DFT results

crystal  space group  functional  K0 [GPa]
LiNb2S4  Pnnm  r2SCAN+rVV10  64
rhombohedral Zr2Fe3Pd  No. 166  r²SCAN  143
tetragonal ScNi4P3  No. 123  r²SCAN  180
orthorhombic SmThGe2  No. 63  GGA-PBEsol  86
orthorhombic Gd3NTe3  No. 62  r2SCAN+rVV10  51
triclinic Mn13Ge2I24  No. 2  r2SCAN+U+rVV10  18
cubic ScTiAl4  No. 216  r²SCAN  104
Ca3SnSe4  Pm-3m  r2SCAN+rVV10  55
monoclinic Ca5V2O10  No. 14  r2SCAN+U  68
orthorhombic BeZn2Si3As6  No. 43  r²SCAN  79
rhombohedral MgHfN2  No. 166  GGA-PBEsol  193
tetragonal K5As4  No. 88  r2SCAN+rVV10  15
hexagonal RbHf4B2BiSe2  No. 194  r2SCAN+rVV10  97
cubic ordered In0.875Al0.125Sb  No. 216  r2SCAN+rVV10  47
monoclinic Cd6Zn(SH)S6Cl  No. 8  r2SCAN+rVV10  46
Lu3Si2  P4/mbm  r²SCAN  86